Simulation summary

At the r2SCAN meta-GGA level, H₂IrLaSb (P6₃/mmc, No. 194) shows an average volume per atom of 16 Å³ per atom. According to HSE06 hybrid DFT, Cr₃KO₈ (C2/m, No. 12) has a calculated bandgap of 3.0 eV. At the r2SCAN meta-GGA level, HfO₆Zr₂ (I4₁/amd, No. 141) shows an average volume per atom of 14 Å³ per atom. At the r2SCANh level, AgCoF₃ perovskite shows an energy gap at the r²SCANh level of 1.34 eV. According to r2SCAN meta-GGA, AlCrS₄V (Pmc2₁, No. 26) has an E_f of -1.2 eV atom⁻¹. According to DFT (PBE), Cs₂FeMg₂Te₄ (Ibam, No. 72) has a density of 4.32 g/cm^3, an energy above the lowest-energy combination of other phases of 23 meV atom⁻¹ and an atomization energy per atom of 2.88 eV atom⁻¹. At the r2SCAN meta-GGA level, Si₂Zr₃ (P4/mbm, No. 127) shows a shear elastic modulus of 95 GPa and a Young modulus of 232 GPa. According to r2SCAN meta-GGA, KSn₂Te₃ (P3̄m1, No. 164) has an average volume per atom of 34 Å³ per atom. According to r2SCAN meta-GGA, Mg2BN2H (C2/m) has a total magnetic moment per atom of 0.0 μB/atom. According to r2SCAN meta-GGA, P₄RuTiV₂ (P2₁2₁2, No. 18) has a total magnetic moment per atom of 0.0 μB/atom. At the r2SCAN meta-GGA level, La₄Ni₂O₉ (C222, No. 21) shows a calculated min. direct gap of 0.45 eV. According to G₀W₀@r2SCAN, GeHfTe₄ (Cmc2₁, No. 36) (start: r²SCAN) has a lowest direct QP gap from one-shot GW starting from r2SCAN of 0.93 eV and an E_g,dir − E_g (G0W0 on r2SCAN) of 0.08 eV. At the r2SCAN+rVV10 level, Al₂AsO₆Tl (C2/m, No. 12) shows a shear elastic modulus of 41 GPa and a Young modulus of 105 GPa. At the r2SCAN meta-GGA level, TaVCoB5 (Amm2) shows a total magnetic moment per atom of 0.0 μB/atom. According to DFT (PBE), Ge₂Mg₁₀Sb₂Te₃ (C2, No. 5) has a density of 3.42 g/cm^3, an energy above the lowest-energy combination of other phases of 43 meV atom⁻¹ and an atomization energy per atom of 2.54 eV atom⁻¹. According to r2SCAN meta-GGA, Co₁₈In (R3̄, No. 148) has an E_f of 0.1 eV atom⁻¹.